Compound, Case, Theory, Remark, "Ionization potential change ΔI compared with the bare slab (bulk valence band top to vacuum level, both faces averaged) [eV]"
free-standing (110) slab of tetragonal (P42/nmc) Hf₀.₅Zr₀.₅O₂ with 6 cation layers, "indexing cell: 3.6 × 3.6 × 5.2 Å, cation order: alternating Hf/Zr planes, H₂O coverage: 1 per 26 Å² cell on each face", r2SCAN+rVV10, not checked against measurements; the bare film is only metastable; it may have no barrier to the lower form; sensitive to the arrangement of H; only metastable, -0.98
a free-standing (011) film of 8 cation layers cut from polar orthorhombic (Pca21) ZrO2, "polar axis c, with 3 × (O replaced by NH) on each face per 38 Å² cell", r2SCAN+rVV10, not checked against measurements; the bare film is only metastable; sensitive to the arrangement of H, -0.89